Compound  Space group  System  Method  Remark  Isotropic hyperfine coupling constant of ¹⁷⁷Hf [MHz]  Axial part (A∥ − A_iso)/2 of the ¹⁷⁷Hf hyperfine tensor [MHz]
monoclinic HfO2  P21/c  Mg on Hf's site next to a vacancy of O, charge +1, spin 1/2, on the O site with 3 Hf at a mean 2.08 Å, about C1 symmetry, nucleus: Hf with 7 O at 2.08 to 2.29 Å, 3.88 Å from the atom with the most spin  r²SCAN on HSE06 geometries  this charge is never the stable one; the isotropic part lacks core polarization  -3.11  -0.09